First-principles data

MFM capacitor at V = 0 (film: Pca21 Hf0.5Zr0.5O2 (001), both electrodes: W (110)), 8 cation planes thick, ordered alloy, bcc W strained to fit the film, abrupt single-domain model, polarization counted from cubic fluorite, with 1/2 O added for each outermost cation at its top interface, polarized toward the top interface, planes counted from the interface that the polarization points away from | r2SCAN+rVV10 (remark: not checked against measurements) | out-of-plane polar cation-anion offset in cation plane 8 0.31 Å